First-principles data

With DFT (r2SCAN), we obtain for CuGaN4Si2 (Pc) a calculated bandgap of 1.93 eV.
With DFT (r2SCAN), we obtain for BaCrS3 (P212121) a mean atomic volume of 27.2 Å³/atom.
With DFT (r2SCAN), we obtain for BSe2 (boron diselenide) (Pnma) a formation energy per atom of -0.18 eV atom⁻¹.
Calculations on CoHfS3 (P3m1) with r²SCAN+rVV10 yield a formation energy per atom of -1.26 eV atom⁻¹.
With r²SCAN+rVV10, we obtain for CuF4Sc2Te2 (Amm2) a crystallographic density D_x of 4.43 g cm⁻³, an E_hull (compound itself excluded from the hull) of 142 meV per atom, an atomisation energy per atom of 5.02 eV atom⁻¹ and a N(E_F) of 0.22 per eV per atom.
Calculations on AsCu2F (P1) with r²SCAN+rVV10 yield a net magnetization of 0.00 Bohr magnetons per atom.
Calculations on FePdPt (P4mm) with DFT (r2SCAN) (remark: the magnetic order is undecided) yield a maximum local magnetic moment of 3.33 μB, a J_s of 1.06 T, an unsigned degree of spin polarisation at E_F of 54 % and an energy of the lowest non-ferromagnetic order relative to the ferromagnetic state of 1 meV per magnetic atom.
Calculations on Li27Mg6Mn5N22 (P1) with r²SCANh yield a mean atomic volume of 9.9 Å³/atom.
With r²SCAN+rVV10, we obtain for Mn2S4V (Cm) a crystallographic density D_x of 3.99 g cm⁻³, an E_hull (compound itself excluded from the hull) of 28 meV per atom, an atomisation energy per atom of 4.52 eV atom⁻¹ and a N(E_F) of 0.32 per eV per atom.
With DFT (r2SCAN), we obtain for Fe2H12Mg3Na (Pn-3m) a crystallographic density D_x of 2.67 g cm⁻³, an E_hull (compound itself excluded from the hull) of 62 meV per atom and an atomisation energy per atom of 2.64 eV atom⁻¹.
Calculations on Bi2HfNiO6 (P21/c) with r²SCAN+U+rVV10 yield a crystallographic density D_x of 9.47 g cm⁻³ and an E_hull (compound itself excluded from the hull) of 63 meV per atom.
Calculations on AlBiSn2 (Pmn21) with r²SCAN+rVV10 yield a net magnetization of 0.00 Bohr magnetons per atom.
Calculations on Ce3Pr (Pm-3m) with DFT (r2SCAN) yield a crystallographic density D_x of 7.18 g cm⁻³, an E_hull (compound itself excluded from the hull) of 97 meV per atom and a N(E_F) of 2.27 per eV per atom.
Calculations on MnO (manganous oxide) (P63/mmc) with r²SCAN+U yield a maximum altermagnetic spin splitting of 0.25 eV, a mean altermagnetic band splitting of 0.024 eV and an altermagnetic (AM) stabilisation energy ΔE = min(E_non-AM) − min(E_AM) of 0.2 meV per magnetic atom.
With HSE06+D3, we obtain for FeGa2S5 (Pmn21) a calculated bandgap of 1.72 eV.
With DFT (r2SCAN), we obtain for Hf3O8V2 (P2/m) a crystallographic density D_x of 8.32 g cm⁻³, an atomisation energy per atom of 7.16 eV atom⁻¹ and a N(E_F) of 0.053 per eV per atom.
Calculations on BaCu4N2 (P-1) with DFT (r2SCAN) yield a formation energy per atom of -0.25 eV atom⁻¹.
Calculations on Co9Ni3ScSn9Zr8 (P31m) with DFT (r2SCAN) yield a net magnetization of 0.00 Bohr magnetons per atom.
With r²SCAN+U, by a search for non-collinear orders, we obtain for F6FeMn (P-3) a total magnetic moment allowing for noncollinear order of 3.46 μB per formula unit.
Calculations on Co2O5V (Pnnm) with r²SCAN+U yield a net magnetization of 0.62 Bohr magnetons per atom.
With r²SCAN+U+rVV10, we obtain for Ni3O5Sn (Cm) a mean atomic volume of 10.7 Å³/atom.
Calculations on a (110)-oriented surface of HO2Ru (Pmn21) with DFT (r2SCAN) yield a surface energy σ of 0.99 J/m^2.
With r²SCAN+rVV10, we obtain for GeSe4Ta (P-6m2) a mean atomic volume of 22.6 Å³/atom.
Calculations on the (0001) surface of Pb2SbBr (R-3m) with DFT (r2SCAN) yield an ionization potential (IP) of 4.65 eV.
With r²SCAN+U, we obtain for GeO2Ti (Pmm2) a formation energy per atom of -2.27 eV atom⁻¹.
As measured, GaP0.25As0.75 (alloy) has an electronic permittivity of 10.087 (single crystal, 87 K, infrared optical measurement). Calculations on Ga4As3P (I-42m) with DFT (r2SCAN) yield an ε_elec from r2SCAN of 10.93.
With r²SCANh, we obtain for Li31Mg7Mn6N26 (P1) a calculated smallest direct gap of 0.68 eV, a crystallographic density D_x of 2.59 g cm⁻³ and an E_hull (compound itself excluded from the hull) of 54 meV per atom.
Calculations on CdPbSr2 (Fm-3m) with DFT (r2SCAN) yield an elastic shear modulus of 23 GPa and an elastic modulus (E) of 55 GPa.
Calculations on the (130) surface of KFeS2 (C2/c) with DFT (r2SCAN) yield a surface energy σ of 0.22 J/m^2.
With r²SCAN+rVV10, we obtain for Sb4Si (I41/a) a mean atomic volume of 29.9 Å³/atom.
With DFT (r2SCAN), we obtain for a (100)-oriented surface of AlC2Cr4Li (Pmma) a surface energy σ of 1.62 J/m^2.
Calculations on MnV11N6H2 (Cm) with DFT (r2SCAN) yield a mean atomic volume of 9.4 Å³/atom.